[r2SCAN+rVV10] ZrO2 in the polar orthorhombic Pca2_1 structure with N substituted on 3.12% and F on 3.12% of the anion sites, stress: 0, cell: Zr32O60N2F2, polarization switching: homogeneous, path: via tetragonal (remark: this method missed its lab check; real films switch at far lower fields): ideal coercive field from the steepest point of the switching energy profile, forward = 11.3 MV/cm, intrinsic coercive field for backward switching, from the steepest slope of the energy path = 10.6 MV/cm
[DFT-PBEsol] wurtzite-structure ZnO with 2.08% cation-site occupancy by cerium and 2.08% charge-compensating metal-site vacancies, unstressed, one Zn46CeO48 SQS, uniform polarity inversion across the flat-layer hexagonal state (remark: the same calculation in r2SCAN+rVV10 missed its lab check; real films switch at far lower fields): ideal coercive field from the steepest point of the switching energy profile, forward = 18.4 MV/cm, intrinsic coercive field for backward switching, from the steepest slope of the energy path = 18.6 MV/cm
[DFT-PBEsol] wurtzite-type AlN with calcium substituted on 8.33% and titanium on 8.33% of the cation sites, (0001)-oriented film at +3% epitaxial strain, biaxial, one Al40Ca4Ti4N48 special quasirandom structure, uniform switching through the hexagonal layered (h-BN-type) phase (remark: the same calculation in r2SCAN+rVV10 missed its lab check; real films switch at far lower fields): ideal coercive field from the steepest point of the switching energy profile, forward = 15.5 MV/cm, intrinsic coercive field for backward switching, from the steepest slope of the energy path = 14.2 MV/cm
[DFT (LDA)] Hf0.5Zr0.5O2:Se in the polar Pca21 orthorhombic phase, 1.56% anion-site substitution, cell relaxed to zero stress, single Hf16Zr16O63Se SQS, all units switched together through Pbcm, oxygen penetrating the cation planes (remark: the same calculation in r2SCAN+rVV10 missed its lab check; real films switch at far lower fields): ideal coercive field from the steepest point of the switching energy profile, forward = 14.3 MV/cm, intrinsic coercive field for backward switching, from the steepest slope of the energy path = 15.0 MV/cm
[DFT-r2SCAN] polar orthorhombic HfO2 (Pca2₁) with C on 3.12% of anion sites, charge-compensated by vacancies on 3.12% of O sites, zero stress, Hf32C2O60 supercell, homogeneous switching with the polar and spacer layers exchanging roles (remark: the same calculation in r2SCAN+rVV10 missed its lab check; an electronic state is unsure; real films switch at far lower fields): ideal coercive field from the steepest point of the switching energy profile, forward = 21.5 MV/cm, intrinsic coercive field for backward switching, from the steepest slope of the energy path = 11.2 MV/cm
[r2SCAN+rVV10] La-substituted polar orthorhombic HfO2 with La on 6.25% of cation sites and 1.56% of the O sites vacant to compensate it, biaxially strained (-1%) (001) film, single Hf30La2O63 SQS, coherent polarization reversal, O-crossing path through Pbcm (cation planes traversed) (remark: this method missed its lab check; real films switch at far lower fields): ideal coercive field from the steepest point of the switching energy profile, forward = 18.4 MV/cm, intrinsic coercive field for backward switching, from the steepest slope of the energy path = 17.4 MV/cm
[r2SCAN+rVV10] Pca2_1 HfO2:Ca with 3.12% Ca on the cation sublattice and 1.56% compensating plus 3.12% uncompensated V_O on the O sublattice, σ = 0, one Hf31CaO61 SQS supercell, coherent polarization reversal with polar/spacer layer exchange (remark: this method missed its lab check; real films switch at far lower fields): ideal coercive field from the steepest point of the switching energy profile, forward = 15.2 MV/cm, intrinsic coercive field for backward switching, from the steepest slope of the energy path = 9.9 MV/cm
[DFT-r2SCAN] wurtzite-structure Zn0.67Mg0.33O with 4.17% cation-site occupancy by aluminum and 2.08% charge-compensating metal-site vacancies, unstressed, one Zn29Mg16Al2O48 SQS, uniform polarity inversion across the flat-layer hexagonal state (remark: the same calculation in r2SCAN+rVV10 missed its lab check; real films switch at far lower fields): ideal coercive field from the steepest point of the switching energy profile, forward = 13.0 MV/cm, intrinsic coercive field for backward switching, from the steepest slope of the energy path = 11.2 MV/cm